{"compound": "tetragonal Mn3Pd5Pt2", "space_group": "No. 123", "method": "PET-OMat-S (machine-learned potential)", "G_VRH [GPa]": 57.52, "polycrystalline Young's modulus (Hill) [GPa]": 142.6, "c11 [GPa]": 171.6, "c12 [GPa]": 26.78, "c13 [GPa]": 71.58, "c33 [GPa]": 137.9}
{"compound": "tetragonal Ba2O6SnZr", "space_group": "No. 123", "method": "rigid-ion Morse (force field)", "G_VRH [GPa]": 99.10, "polycrystalline Young's modulus (Hill) [GPa]": 248.2, "c11 [GPa]": 324.9, "c12 [GPa]": 88.79, "c13 [GPa]": 90.37, "c33 [GPa]": 315.0}
{"compound": "MnAl2", "space_group": "P4/mmm", "system": "on the lattice of MnGa2", "method": "PET-OMat-S (machine-learned potential)", "G_VRH [GPa]": 65.49, "polycrystalline Young's modulus (Hill) [GPa]": 160.0, "c11 [GPa]": 219.6, "c12 [GPa]": 4.18, "c13 [GPa]": 39.82, "c33 [GPa]": 266.5}
{"compound": "orthorhombic Mg2STe", "space_group": "No. 26", "method": "DFT-r2SCAN", "G_VRH [GPa]": 16.29, "polycrystalline Young's modulus (Hill) [GPa]": 43.83, "Voigt-Reuss-Hill Poisson ratio ν_VRH": 0.346, "polycrystalline P-wave velocity [km s⁻¹]": 4.697, "transverse elastic wave velocity in the polycrystal [km s⁻¹]": 2.282}
{"compound": "rhombohedral C5HfSi2W2", "space_group": "No. 160", "method": "PET-OMAD-S (machine-learned potential)", "G_VRH [GPa]": 65.47, "polycrystalline Young's modulus (Hill) [GPa]": 177.8, "c11 [GPa]": 319.0, "c12 [GPa]": 138.5, "c13 [GPa]": 142.6, "c33 [GPa]": 401.6}
{"compound": "Mn4CrSi3", "space_group": "I4/mcm", "method": "SevenNet-0 (machine-learned potential)", "G_VRH [GPa]": 44.11, "polycrystalline Young's modulus (Hill) [GPa]": 121.0, "c11 [GPa]": 228.7, "c12 [GPa]": 130.2, "c13 [GPa]": 111.9, "c33 [GPa]": 249.0}
{"compound": "tetragonal OPtTe", "space_group": "No. 123", "method": "PET-OMat-S (machine-learned potential)", "G_VRH [GPa]": 37.73, "polycrystalline Young's modulus (Hill) [GPa]": 102.7, "highest phonon frequency at q = 0 for the cell used in the calculation [cm-1]": 301.2, "Voigt-Reuss-Hill Poisson ratio ν_VRH": 0.362, "polycrystalline P-wave velocity [km s⁻¹]": 4.051, "transverse elastic wave velocity in the polycrystal [km s⁻¹]": 1.886}
{"compound": "trigonal F2O6P2Si", "space_group": "No. 147", "method": "SevenNet-0+D3(BJ) (machine-learned potential)", "G_VRH [GPa]": 29.52, "polycrystalline Young's modulus (Hill) [GPa]": 63.33, "c11 [GPa]": 132.0, "c12 [GPa]": -4.14, "c13 [GPa]": 9.21, "c33 [GPa]": 15.88}